First-principles data

| formula | theory | remark | result |
|---|---|---|---|
| In0.25Al0.3125Ga0.4375N/In0.25Al0.75N, pseudomorphic on ZnO(0001) | HSE06+SOC | - | Ec(In0.25Al0.75N) - Ec(In0.25Al0.3125Ga0.4375N) 0.440 eV; computed bandgap of In0.25Al0.3125Ga0.4375N 2.881 eV; computed bandgap of In0.25Al0.75N 3.556 eV |
| Hf-ended SrHfO3(010) (orthorhombic perovskite type) with a Mo(110) overlayer | r2SCAN+rVV10 with HSE06 band edges | - | n-type Schottky barrier height 1.91 eV |
| Ru2Si–ZnTe(110) interface | r2SCAN with HSE06 band edges | this method failed a lab check: a barrier's change between two contacts on one III–V crystal; this method failed a lab check: a barrier's change between two nitrides or other such compounds on Si or Ge | n-type Schottky barrier height 1.13 eV; p-type Schottky barrier height 0.83 eV |
| AuGa2–AlGaAs2(110) interface | r2SCAN with HSE06 band edges | this method failed a lab check: a barrier's change between two contacts on one III–V crystal; this method failed a lab check: a barrier's change between two nitrides or other such compounds on Si or Ge | n-type Schottky barrier height 1.10 eV; p-type Schottky barrier height 0.64 eV |